Calculated properties

Formula, Case, Theory, Remark, "Formation energy standard deviation among defect sites, charge -1 [eV]"
H_O in low-density a-InGaZnO4 (5.53 g/cm³), "Fermi level at the conduction-band minimum, relative to ½O2 and ½H2", HISS, "a learned potential made the glass; not checked against measurements; some of its traps are shallow in r2SCAN, and may ionise in a larger cell", 0.57